Simulation summary

compound	symmetry	theory	result
Ta3SBr7	Cm, no. 8	r2SCAN+rVV10	shear modulus 20.7 GPa; Young's modulus 51.9 GPa; Poisson ratio 0.25; density 6.85 g/cm³; hydrostatic bulk modulus 28.8 GPa; universal anisotropy index 4.0
GaPSeS3	P1, no. 1	r2SCAN shifted to the HSE06 gap	onset of direct absorption at 1 per μm 3.73 eV; calculated onset above band gap 0.59 eV; onset of direct absorption at 10 per μm 4.07 eV; direct absorption at 589 nm 0.00 per μm; efficiency of an ideal solar cell 0.5 μm thick by direct absorption 0.6 %